DFT results

With GGA-PBEsol, we obtain for Mg2AgAlS4 (I-42m) an elastic modulus C13 of 56.58 GPa, an elastic modulus C33 of 76.42 GPa, an elastic modulus C44 of 26.81 GPa, an isotropic Poisson ratio (VRH) of 0.363, a polycrystalline P-wave velocity of 5.499 km/s and a S-wave velocity of the polycrystalline material of 2.550 km/s.